First-principles data

Calculations on a sheet of HfBiTe in R-3m (2 layers) with r2SCAN+D3(BJ) yield a computed band gap of 0.00 eV.

Calculations on In2SiO5 in P-1 with DD-PBE0 yield a computed widest gap near the Fermi level of 5.211 eV and a computed gap between filled and empty levels of 5.211 eV.

With vdW-DF2, we obtain for Mg5GaSn in P4/mmm (remark: doubtful) a density of states within about 0.4 eV of the Fermi level of 0.284 states/eV per atom.

With LDA, we obtain for a neutral Si-site vacancy (V_Si) (site 6 of 8) in ordered Si0.5Ge0.1875Sn0.3125 in P1 (32-atom simulation cell) a computed gap between filled and empty levels of 0.000 eV.

Calculations on a Cd-on-Mg substitution (Cd_Mg) in Mg4LaZn8 in C2/m (1 of 8 replaced) with HSE06 yield a substitution energy of -0.01 eV.

With r2SCAN+rVV10, we obtain for a Pb-on-Si substitution (Pb_Si) in SrSi2-type BaSi2 (1 of 32 replaced) a substitution energy of 0.46 eV.

With r2SCAN+SOC, we obtain for the ScInS2 (11-20) surface in P6_3/mmc (5.5 Å thick layer) (remark: doubtful: it includes the strain energy of another functional's geometry) a surface energy of 0.68 J/m².

Calculations on the Hf5CoZn4 (110) surface in P4/mmm (4.6 Å thick layer) with HSE06 yield a density of states within about 0.2 eV of the Fermi level of 0.744 states/eV per atom.

With PBEsol, we obtain for the (100) surface of NdOBr in P4/nmm (4.0 Å film) a mean distance to the nearest neighbour of 2.511 Å, a distance between the film's outermost nuclei of 3.056 Å and a shortest distance between two atoms of 2.231 Å.

Calculations on a P-on-Si substitution (P_Si) (site 2 of 2) in ordered Ge0.8Si0.2 in Cm (1 of 6 replaced) with PET-MAD-S 1.6+D3(BJ) (machine-learned potential) yield a substitution energy of 0.42 eV.

With r2SCAN, we obtain for the ordered CdS0.6Se0.2Te0.2 (010) surface in Imm2 (6.4 Å thick layer) an ionization potential of 5.45 eV.

With PBEsol, we obtain for Al5AsTe4 in Immm a transverse speed of sound in a polycrystal of 2.433 km/s and an elastic Debye temperature of 284.8 K.